1. Ta2O5 in non-crystalline form, reaction Ta-O + HCl → Ta-Cl + H-O of one molecule with one Ta-O bond, at one 2.01 Å Ta–O bond chosen for a low-energy transition state, attacked Ta bonded to 5 O, leaving O bonded to 3 Ta at 100° and 141° to that bond, before the molecule arrives: r²SCAN+rVV10 (remark: a learned potential made the glass) net Bader charge of the tantalum atom under attack 2.91 e, Bader charge q(O) of the leaving atom -1.26 e